The (11-20) face of CoPd [R-3m] (d_slab = 4.0 Å) was studied in MACE-MPA-0 (machine-learned potential), where its specific surface energy equals 1.76 J/m².
The (010) face of orthorhombic BaF2 [Pnma] (d_slab = 8.2 Å) was studied in HSE06@PBE, where its ionization energy equals 8.62 eV.
The (100) face of β-Ga2O3 [C2/m] (d_slab = 5.9 Å) was studied in DFT-LDA, where its nearest-neighbor distance averaged over all atoms equals 1.850 Å, its separation of the film's two opposite outermost atomic planes equals 4.062 Å and its shortest interatomic distance equals 1.836 Å.
A free-standing 2D crystal of MoReS2Se2 [Cm] (1 layer thick) was studied in PBE+rVV10L, where its N(E) within ~0.2 eV of EF equals 0.480 states/eV per atom.